Calculated properties

[SevenNet-0 (machine-learned potential)] tetragonal Fe8Co (I4/mmm, no. 139): formation energy = -0.03 eV atom⁻¹
[BLYP+D3] orthorhombic Sr2HgAsSb (Cmc21, no. 36) (remark: doubtful: it includes the strain energy of another functional's geometry): formation energy = -1.02 eV atom⁻¹